DFT results

[r2SCAN+rVV10] C10H8Cl2N2S2Sn in C2/c, #15: nearest neighbours (H–C) = 1.08 Å, nearest neighbours (N–C) = 1.34 Å, nearest neighbours (C–S) = 1.74 Å, nearest neighbours (N–Sn) = 2.26 Å, nearest neighbours (Sn–Cl) = 2.41 Å
[r2SCAN] Sr8Fe3N8 in C2/m, #12: nearest neighbours (Fe–N) = 1.72 Å, nearest neighbours (Sr–N) = 2.50 Å
[r2SCAN] MoSb2 in Cmc21, #36: nearest neighbours (Mo–Sb) = 2.78 Å
[r2SCAN+rVV10] Rb2KHg2Cl7 in I4/mmm, #139: nearest neighbours (Hg–Cl) = 2.57 Å, nearest neighbours (Rb–Cl) = 3.22 Å, nearest neighbours (K–Cl) = 3.58 Å
[r2SCAN] MgPtZn3 in Cmcm: nearest neighbours (Zn–Zn) = 2.42 Å, nearest neighbours (Pt–Zn) = 2.52 Å, nearest neighbours (Mg–Pt) = 2.78 Å
[r2SCAN+rVV10] SrTeS3 in Pnma, #62: nearest neighbours (Te–S) = 2.35 Å, nearest neighbours (Sr–S) = 3.07 Å
[r2SCAN] Y3Ni6Ge2 in Im-3m: nearest neighbours (Ni–Ge) = 2.44 Å, nearest neighbours (Y–Ni) = 2.79 Å
[r2SCAN] Y4SnGeN2 in P-6m2: nearest neighbours (Y–N) = 2.42 Å, nearest neighbours (Y–Ge) = 3.01 Å, nearest neighbours (Y–Sn) = 3.23 Å